{"formula": "Fe2Sc3B3O12", "sg": "Ia-3d", "xc": "r²SCAN+U", "magnetization M [μB per atom]": 0.00}
{"formula": "cubic NiO", "xc": "PBE", "magnetization M [μB per atom]": 0.00}
{"formula": "AgPtO3", "sg": "Fd-3m", "xc": "r2SCAN", "magnetization M [μB per atom]": 0.20}
{"formula": "tetragonal CaCsP", "sg": "P4/nmm, no. 129", "xc": "PBE", "magnetization M [μB per atom]": 0.00}